formula	system	functional	remark	polarisation switching barrier [meV per formula unit]	energy difference between the reversed and initial states at fixed dopant positions [meV per formula unit]	½ΔP on switching, c-axis component [μC/cm²]
wz-AlN:Zn,Zr with 16.7% Zn and 16.7% Zr as percentages of all cation sites	(0001)-oriented film at -2% epitaxial strain, biaxial, one Al$_{32}$Zn$_8$Zr$_8$N$_{48}$ special quasirandom structure, uniform switching through the hexagonal layered (h-BN-type) phase	r2SCAN+rVV10	not checked against measurements	445.3	-7.9	130.3